DFT results

With GGA-PBEsol, we obtain for SrAg2SiS4 in I222 (on the lattice of BaAg2SiS4) a calculated minimum vertical band gap of 1.032 eV.
Calculations on InAl3Se4 in P63mc (at 4.5 GPa) with HSE06+D3(BJ) yield a calculated minimum vertical band gap of 2.738 eV.